First-principles data

1. Zr2HfN3(010) surface (Immm, no. 71), 6.8 Å thick film: DFT-r2SCAN mean density of states in a window of roughly ±0.2 eV centred on EF 0.311 states/eV per atom
2. NbWB4 (P-6m2), neutral B vacancy (site 2 of 6), 48-atom cell, from the pure elements: DFT-PBE formation enthalpy 2.9 eV